Simulation summary

## Fe2Ni5 in C2/c
r2SCAN results
bulk modulus: 199 GPa

## Lu₃BiSe₂ in P-3m1
r²SCAN+rVV10 results
bulk modulus: 81 GPa